## Ca₂CuZn (space group P4/mmm)
r2SCAN meta-GGA results
interband part of Im ε(ω) at a photon energy of 3 eV: 7.4
interband part of Im ε(ω) at a photon energy of 5 eV: 3.6

## RbPbYO₃ (space group P2₁/m)
r2SCAN+rVV10 results
average volume of rubidium atoms by Bader partitioning: 24.2 Å³
average volume of lead atoms by Bader partitioning: 24.2 Å³
average volume of yttrium atoms by Bader partitioning: 12.7 Å³
average volume of oxygen atoms by Bader partitioning: 15.9 Å³

## Ca₂La (space group Cmcm)
r2SCAN meta-GGA results
formation energy: 0.0 eV per atom

## Nb₅Mo₄Au (space group P4/mmm)
r2SCAN meta-GGA results
interband part of Im ε(ω) at a photon energy of 3 eV: 20
interband part of Im ε(ω) at a photon energy of 5 eV: 17

## Tl3AsSe3 (space group R3m)
r2SCAN+rVV10 results
effective mass of electrons: 0.33 m₀

## Sc₂HfAu₃ (space group Cmmm)
r2SCAN meta-GGA results
volume per atom: 19 Å3/atom

## MgIn₂HfO₆ (space group R3)
r2SCAN meta-GGA results
bulk/shear modulus ratio: 2.25
longitudinal acoustic velocity: 6.05 km/s
shear sound velocity: 3.20 km/s
average speed of sound: 3.57 km/s
θ_Debye: 464 K
theoretical minimum κL: 1.3 W m-1 K-1

## CsBePuS₃ (space group P2₁/m)
r2SCAN+rVV10 results
effective density of states at the valence band edge at 300 K: 4.1e+20 cm⁻³
energy offset ΔE to the next same-spin valence band: 0.00 eV
ΔE to VB top of opposite spin: 1.81 eV

## ScRh2Sn2 (space group Pmmn)
r2SCAN meta-GGA results
real permittivity ε′ at 633 nm: 2.2
absorptive part ε2 of the complex permittivity for 633 nm light: 15

## Sr₈Ni (space group Fm3̄m)
r2SCAN meta-GGA results
net spin moment: 0.1 μ_B/atom

## KSb(CO3)2 (space group C2/c)
r2SCAN meta-GGA results
formation energy: -1.5 eV per atom

## RbNp₂F₈ (space group C2/m)
r2SCAN+U results
volume per atom: 16 Å3/atom

## Zn₂NiIrO₆ (space group P2₁/c)
r2SCAN+U results
energy above the ground-state hull: 74 meV/atom
density ρ: 7.86 g cm⁻³
formation energy per atom including spin-orbit coupling: -1.221 eV per atom

## TiIrGa₅ (space group P4/mmm)
r2SCAN meta-GGA results
electric field gradient Vzz at Ti: -2.08 ×10²¹ V/m²
titanium electric field gradient (EFG) asymmetry parameter: 0.00
absolute value of the nuclear quadrupole coupling constant of titanium: 12.4 MHz
highest Ti NQR frequency: 2.67 MHz

## TiAu₈Al₂ (space group C2/m)
r2SCAN meta-GGA results
volume per atom: 18 Å3/atom

## Eu₃InP₃ (space group Pnma)
HSE06 hybrid DFT results
calculated direct gap Eg^dir: 0.17 eV
lab value: band gap = 0.5 eV (approximate, from ln rho = Eg/2kT fit over 130-300 K, resistivity vs temperature)

## HfTa3Mn4 (space group P4/mmm)
r2SCAN meta-GGA results
interband part of Im ε(ω) at a photon energy of 3 eV: 29
interband part of Im ε(ω) at a photon energy of 5 eV: 14

## Hf₆CO (space group P3̄1c)
r2SCAN meta-GGA results
volume per atom: 18 Å3/atom

## Ag₅AuTe₆ (space group C2/m)
r2SCAN+rVV10 results
visible light transmission (VLT) through a 10 nm film: 71 %
hyperbolic bandwidth: 0.00 eV
average interband ε₂ between 800 and 2500 nm: 31

## Sr₃Pd₂Sn₇ (space group Cmmm)
r2SCAN meta-GGA results
average volume of strontium atoms by Bader partitioning: 20.1 Å³
average volume of palladium atoms by Bader partitioning: 24.8 Å³
average volume of tin atoms by Bader partitioning: 30.7 Å³

## Hf2IrAu3 (space group P4mm)
r2SCAN meta-GGA results
interband part of Im ε(ω) at a photon energy of 0.5 eV: 27
interband part of Im ε(ω) at a photon energy of 0.75 eV: 16
interband part of Im ε(ω) at a photon energy of 1 eV: 13
interband part of Im ε(ω) at a photon energy of 1.25 eV: 14
interband part of Im ε(ω) at a photon energy of 1.5 eV: 12
interband part of Im ε(ω) at a photon energy of 2 eV: 15

## CaYRh₂Zn (space group Imm2)
r2SCAN meta-GGA results
elastic modulus c44: 22.5 GPa
elastic modulus c55: 35.4 GPa
elastic modulus c66: 44.9 GPa

## Ba₂AuGa (space group P2₁/m)
r2SCAN meta-GGA results
electric field gradient Vzz at Ga: 2.96 ×10²¹ V/m²
gallium electric field gradient (EFG) asymmetry parameter: 0.89
absolute value of the nuclear quadrupole coupling constant of gallium: 12.2 MHz
highest Ga NQR frequency: 6.89 MHz

## Ti₂CuAl (space group P4/mmm)
r2SCAN meta-GGA results
(ρλ)_max (worst transport axis): 18.8 ×10⁻¹⁶ Ω m²
current spin polarization: -3 %